Simulation summary

Q: What does r2SCAN give for tetragonal N2OSrU (P4/mmm, #123)?
A: The electronic part of the relative permittivity (ε_el) is 8.81, the lowest optic-mode frequency ω_opt,min is 39 1/cm, the top of the phonon spectrum at Γ with the LO–TO correction applied is 802 1/cm and the vibrational frequency of strontium moving in phase with its own copies is 85 1/cm.

Q: What does r2SCAN give for tetragonal Ba3Bi4I2 (I4/mmm, #139)?
A: The hyperbolic window width ΔE is 1.93 eV, the chroma √(a*² + b*²) is 20, the L* value is 79, the a* is 2, the yellowness (b*) is 20 and the smallest principal value of ħω_p is 0.30 eV.